Compound, Space group, Case, Method, Density of states within about 0.4 eV of the Fermi level [states/eV per atom]
Ni3Cu2Ga, Cmmm, "neutral Ga-on-Cu antisite (Ga_Cu), periodic cell with 36 atoms", HSE06 hybrid DFT, 0.314